Simulation summary

[DD-r2SCAN] beta-Si3N4 (P63/m), Sb on N's site, on the N site with 3 Si neighbours at a mean 1.74 Å, net spin 0 μB at charge 0 and 1 μB at charge -1 (remark: it has rearranged away from the named sites; one charge is never the lowest (negative U)): mass-weighted displacement ΔQ between the charge states (0/-1) = 2.44 amu^½ Å, largest displacement of an atom between the charge states (0/-1) = 0.27 Å
[HSE06] m-HfO2, Se_O defect, O site in a shell of 3 Hf, mean radius 2.08 Å, charge states +2 and +1 with net moments of 0 μB and 1 μB respectively (remark: it has rearranged away from the named sites; one charge is never the lowest (negative U)): mass-weighted displacement ΔQ between the charge states (+2/+1) = 5.07 amu^½ Å, largest displacement of an atom between the charge states (+2/+1) = 0.39 Å
[HISS] Si, Ni_Si defect, total magnetic moment 1 μB for q = +1 and 0 μB for q = 0 (remark: the spin is unsure): mass-weighted displacement ΔQ between the charge states (+1/0) = 2.99 amu^½ Å, largest displacement of an atom between the charge states (+1/0) = 0.19 Å
[r2SCAN] alpha-quartz SiO2 (P3_221), Nb_Si defect, total magnetic moment 1 μB for q = 0 and 2 μB for q = -1: mass-weighted displacement ΔQ between the charge states (0/-1) = 2.90 amu^½ Å, largest displacement of an atom between the charge states (0/-1) = 0.28 Å
[r2SCAN] 3C-SiC, Ni_Si defect, total magnetic moment 2 μB for q = 0 and 3 μB for q = -1: mass-weighted displacement ΔQ between the charge states (0/-1) = 0.68 amu^½ Å, largest displacement of an atom between the charge states (0/-1) = 0.05 Å
[HSE06] GaN (gallium nitride), Re_Ga defect, total magnetic moment 1 μB for q = +3 and 2 μB for q = +2: mass-weighted displacement ΔQ between the charge states (+3/+2) = 1.27 amu^½ Å, largest displacement of an atom between the charge states (+3/+2) = 0.07 Å